DFT results

LuCo3B2 (space group P6/mmm), (11-20) surface, ending in half a plane of Co over LuCoB2
functional: r2SCAN
shift of the outer Co atoms toward the vacuum, relative to the slab midplane: -0.10 Å

CeRu2Si2 (space group I4/mmm), (101) surface, ending in Si over Ru
functional: r2SCAN
shift of the outer Si atoms toward the vacuum, relative to the slab midplane: -0.05 Å

Ba4WN4Cl2 (1 0 0) surface (space group P21/m), outermost layer Ba, subsurface N
functional: r²SCAN+rVV10
shift of the outer Ba atoms toward the vacuum, relative to the slab midplane: -0.17 Å

double perovskite Ca2FeSbO6 (1 0 -1) surface, outermost layer 2 O, subsurface O
functional: r²SCAN+U
shift of the outer O atoms toward the vacuum, relative to the slab midplane: -0.19 Å

Ti5TaC6 (space group C2/m), (010) surface, ending in Ti2C2 over TiTaC2
functional: r2SCAN
shift of the outer Ti atoms toward the vacuum, relative to the slab midplane: -0.16 Å
shift of the outer C atoms toward the vacuum, relative to the slab midplane: -0.03 Å

Ca2NbN3 (1 1 -1) surface (space group C2/c), outermost layer half a layer of Ca2N2, subsurface CaNb
functional: r2SCAN
shift of the outer N atoms toward the vacuum, relative to the slab midplane: -0.18 Å
shift of the outer Ca atoms toward the vacuum, relative to the slab midplane: -0.14 Å

A15 Nb3Au (2 1 1) surface, outermost layer Nb, subsurface NbAu
functional: r2SCAN
shift of the outer Nb atoms toward the vacuum, relative to the slab midplane: -0.31 Å

Fe5Al8 (1 1 0) surface (space group I-43m), outermost layer Al, subsurface Fe3Al2
functional: r2SCAN
shift of the outer Al atoms toward the vacuum, relative to the slab midplane: -0.20 Å

Sc3IrAg2 (0 1 0) surface (space group Cmmm), outermost layer Sc2IrAg, subsurface Sc2Ag2
functional: r2SCAN
shift of the outer Ir atoms toward the vacuum, relative to the slab midplane: -0.27 Å
shift of the outer Ag atoms toward the vacuum, relative to the slab midplane: -0.14 Å
shift of the outer Sc atoms toward the vacuum, relative to the slab midplane: 0.04 Å

olivine LiMgAsO4 (1 0 0) surface, outermost layer Mg, subsurface 2 O
functional: r2SCAN
shift of the outer Mg atoms toward the vacuum, relative to the slab midplane: -0.40 Å

anorpiment (arsenious sulfide) (space group P-1), (0 1 0) surface plane, outermost layer S, subsurface S and As
functional: r²SCAN+rVV10
shift of the outer S atoms toward the vacuum, relative to the slab midplane: 0.26 Å

LaAg8Al4 (1 1 0) surface (space group I4/mmm), outermost layer half a layer of Al, subsurface 2 Ag
functional: r2SCAN
shift of the outer Al atoms toward the vacuum, relative to the slab midplane: -0.03 Å

BaMg2F6 (1 0 0) surface (space group P4/mmm), outermost layer half a layer of BaF2, subsurface Mg2F4
functional: r2SCAN
shift of the outer F atoms toward the vacuum, relative to the slab midplane: -0.04 Å
shift of the outer Ba atoms toward the vacuum, relative to the slab midplane: -0.10 Å

magnesium metaborate (MgB2O4) (space group C2/c), (4 0 -1) surface plane, outermost layer O, subsurface BO
functional: r2SCAN
shift of the outer O atoms toward the vacuum, relative to the slab midplane: 0.17 Å

SnMoF5 (0 1 0) surface (space group C2/c), outermost layer Sn, subsurface 2 F, F, 2 F and 2 Mo
functional: r²SCAN+U
shift of the outer Sn atoms toward the vacuum, relative to the slab midplane: -0.60 Å

Na2Ni(SO4)2·4H2O (space group P21/c), (001) surface, ending in O over H
functional: r²SCAN+U
shift of the outer O atoms toward the vacuum, relative to the slab midplane: -0.17 Å

InCrO4F (1 1 -1) surface (space group C2/m), outermost layer O (out of CrO), subsurface Cr (out of CrO) and 2 O
functional: r2SCAN
shift of the outer O atoms toward the vacuum, relative to the slab midplane: -0.23 Å

Ce3Ga4Cl (1 1 0) surface (space group I4/mcm), outermost layer half a layer of Ce2Cl2, subsurface Ce
functional: r2SCAN
shift of the outer Cl atoms toward the vacuum, relative to the slab midplane: 0.15 Å
shift of the outer Ce atoms toward the vacuum, relative to the slab midplane: -0.19 Å

InAlVF6 (space group P312), (11-20) surface, ending in F over F
functional: r²SCAN+U
shift of the outer F atoms toward the vacuum, relative to the slab midplane: -0.05 Å

Ga4Al5 (0 1 0) surface (space group Cmmm), outermost layer Ga2Al, subsurface 3 Al
functional: r2SCAN
shift of the outer Al atoms toward the vacuum, relative to the slab midplane: -0.01 Å
shift of the outer Ga atoms toward the vacuum, relative to the slab midplane: 0.15 Å

CaCu4P3 (1 0 2) surface (space group P4/mmm), outermost layer Cu, subsurface P
functional: r2SCAN
shift of the outer Cu atoms toward the vacuum, relative to the slab midplane: -0.62 Å

ScTa4B6 (0 0 1) surface (space group Cmmm), outermost layer half a layer of Ta2B4, subsurface ScTa2B2
functional: r2SCAN
shift of the outer Ta atoms toward the vacuum, relative to the slab midplane: -0.12 Å

Cr5Se8 (0 0 1) surface (space group C2/m), outermost layer half a layer of Se, subsurface Cr
functional: r2SCAN
shift of the outer Se atoms toward the vacuum, relative to the slab midplane: 0.07 Å

Bi3AsTe3 (0 0 1) surface (space group P21/m), outermost layer Te, subsurface BiTe
functional: r²SCAN+rVV10
shift of the outer Te atoms toward the vacuum, relative to the slab midplane: -0.01 Å

Y2Hf2N3 (space group C2/m), (001) surface, ending in Hf over N
functional: r2SCAN
shift of the outer Hf atoms toward the vacuum, relative to the slab midplane: -0.11 Å

BaGa2B2O7 (space group Cmcm), (110) surface, ending in O over GaO2
functional: r2SCAN
shift of the outer O atoms toward the vacuum, relative to the slab midplane: -0.14 Å

C6H3B3F9K3 (0 1 1) surface (space group P-1), outermost layer F, subsurface F, half a layer of K, BF, H and F
functional: r²SCAN+rVV10
shift of the outer F atoms toward the vacuum, relative to the slab midplane: 0.04 Å

Sr3Te2S (space group P-3m1), (10-11) surface, ending in half a plane of S over Sr
functional: r²SCAN+rVV10
shift of the outer S atoms toward the vacuum, relative to the slab midplane: -0.36 Å

PbLa3I3 (1 1 0) surface (space group I4132), outermost layer half a layer of La2I4, subsurface PbLa3I3
functional: r²SCAN+rVV10
shift of the outer La atoms toward the vacuum, relative to the slab midplane: -0.37 Å

BaPtAuSn2 (0 0 1) surface (space group P4/nmm), outermost layer half a layer of Au, subsurface Sn
functional: r2SCAN
shift of the outer Au atoms toward the vacuum, relative to the slab midplane: -0.51 Å

ZrTi2N4 (1 0 0) surface (space group Cmcm), outermost layer ZrTi2N4, subsurface ZrTi2N4
functional: r2SCAN
shift of the outer Zr atoms toward the vacuum, relative to the slab midplane: 0.00 Å
shift of the outer Ti atoms toward the vacuum, relative to the slab midplane: -0.21 Å

HfZr5C6 (0 1 0) surface (space group C2/m), outermost layer Zr2C2, subsurface HfZrC2
functional: r2SCAN
shift of the outer C atoms toward the vacuum, relative to the slab midplane: -0.09 Å
shift of the outer Zr atoms toward the vacuum, relative to the slab midplane: -0.14 Å